DFT results

According to PET-MAD-S 1.6 (machine-learned potential), ScInAl<sub>2</sub>N<sub>4</sub> (space group P3m1) (-1.5% biaxial strain in the (11-20) plane) has an E<sub>strain</sub> of 5.235 meV/atom and a mean in-plane normal stress in the tension-positive convention of -4.408 GPa.
At the DFT (PBE) level, In<sub>5</sub>AlAs<sub>6</sub> (space group Cm) (+3% uniaxial strain along [100], other dimensions held) shows an E<sub>strain</sub> of 7.313 meV/atom and a uniaxial normal stress (compression negative) of 2.679 GPa.
At the DFT (PBE) level, PbSnSTe (space group R3m) (-1.2% biaxial strain in the (11-20) plane) shows an E<sub>strain</sub> of 1.674 meV/atom and a mean in-plane normal stress in the tension-positive convention of -0.878 GPa.
At the MACE-MPA-0 (machine-learned potential) level, Ta<sub>2</sub>Si (space group I4/mcm) (-1% biaxial strain in the (100) plane) shows an E<sub>strain</sub> of 3.589 meV/atom and a mean in-plane normal stress in the tension-positive convention of -3.572 GPa.
At the rigid-ion Morse (force field) level, Ca2SnO4 (space group Pbam) (+3.6% shear strain between [100] and [010]) shows an E<sub>strain</sub> of 4.096 meV/atom and a shear stress of 2.757 GPa.
At the CHGNet 0.3.0+D3(BJ) (machine-learned potential) level, Al<sub>2</sub>Te<sub>3</sub> (space group R3) (+1.5% shear strain between [1-100] and [0001]) shows an E<sub>strain</sub> of 0.103 meV/atom and a shear stress of 0.074 GPa.
According to MACE-MPA-0 (machine-learned potential), Pt<sub>3</sub>Pd<sub>4</sub>NiSi<sub>8</sub> (space group Pm) (+3% uniaxial strain along [100]) has an E<sub>strain</sub> of 6.760 meV/atom and a uniaxial normal stress (compression negative) of 4.802 GPa.
At the PET-OMat-S (machine-learned potential) level, Tl<sub>2</sub>Ga<sub>2</sub>SbBi<sub>3</sub> (space group Pm) (-1.2% biaxial strain in the (001) plane) shows an E<sub>strain</sub> of 0.702 meV/atom and a mean in-plane normal stress in the tension-positive convention of -0.303 GPa.
According to DFT (PBEsol), SnGeSi4 (space group Imm2) (-2.25% biaxial strain in the (001) plane) has an E<sub>strain</sub> of 10.36 meV/atom and a mean in-plane normal stress in the tension-positive convention of -3.322 GPa.
At the SevenNet-0 (machine-learned potential) level, MnPtNi<sub>2</sub> (space group Pmm2) (-0.8% biaxial strain in the (010) plane) shows an E<sub>strain</sub> of 0.905 meV/atom and a mean in-plane normal stress in the tension-positive convention of -1.474 GPa.
According to SevenNet-l3i5 (machine-learned potential), Ta<sub>2</sub>O<sub>5</sub> (space group Pmm2) (+1.6% biaxial strain in the (001) plane, other dimensions held) (remark: doubtful) has an E<sub>strain</sub> of 10.25 meV/atom and a mean in-plane normal stress in the tension-positive convention of 7.706 GPa.
At the DFT (PBE) level, Ba2SrTi3O9 (space group P3m1) (+1% uniaxial strain along [1-100]) shows an E<sub>strain</sub> of 0.289 meV/atom and a uniaxial normal stress (compression negative) of 0.805 GPa.